According to r²SCAN, MgNb₂Ti (Ibam) (remark: the magnetic order is undecided) has a magnetic moment of 0.00 μB/atom.
According to r2SCAN+rVV10, Au₂CSe (P1) has a density of 11.03 g/cm³, an energy above competing phases of 55 meV/atom, a cohesive energy of 4.50 eV/atom and a states at Fermi level of 0.19 per eV per atom.
According to r²SCAN, BaTe₆WY₂ (Cm) has a volume of 37.6 Å³/atom.
At the r²SCAN level, hexagonal Co₂Ge (P6₃/mmc) shows a largest atomic moment of 1.57 μB, a magnetisation of 0.00 T, a size of the spin polarisation at Fermi level of 0.00 % and a lead of parallel spins over the best other order of -34 meV per magnetic atom.
According to r2SCAN+rVV10, Br₂Xe (Pmc2₁) has a density of 3.87 g/cm³ and a cohesive energy of 1.05 eV/atom.
At the r2SCAN+U+rVV10 level, Ga₂O₄SeTi (Pnc2) shows a density of 4.92 g/cm³ and an energy above competing phases of 147 meV/atom.
At the r²SCAN level, La₄O₅ (R3̄m) shows a density of 6.93 g/cm³, an energy above competing phases of 54 meV/atom, a cohesive energy of 6.68 eV/atom and a states at Fermi level of 0.17 per eV per atom.
According to r2SCAN, harmonic, half-Heusler BiNiY has a lowest optical phonon at Γ (negative if imaginary) by r2SCAN of 148 cm⁻¹, a highest phonon at Γ without the LO shift by r2SCAN of 180 cm⁻¹, a lowest phonon among the waves that double the cell (negative if imaginary) by r2SCAN of 73 cm⁻¹, a most imaginary phonon (negative, or 0 if there is none) by r2SCAN of 0 cm⁻¹, a top of the phonon spectrum by r2SCAN of 195 cm⁻¹ and a mean phonon frequency by r2SCAN of 134 cm⁻¹.
At the HSE06 level, Mn2VO5 (C2/c) shows a theoretical band gap of 1.92 eV.
According to evGW0, RbSiNH4F14 (I-4) has a theoretical band gap of 11.38 eV.
At the HSE06 level, Be₄C₂NSc (R3m) shows a theoretical band gap of 1.27 eV.
At the r²SCAN level, CaGe₄In₃ (P3m1) shows a volume of 25.1 Å³/atom.